* tetragonal Li<sub>3</sub>TlTeSe<sub>2</sub> [P4/mmm]: GGA-PBE (remark: doubtful: the cell and its end members may not have kept one structure) mixing energy relative to Li<sub>3</sub>TlTe<sub>3</sub> and Li<sub>3</sub>TlSe<sub>3</sub> in the Pm-3m structure 18.55 meV/atom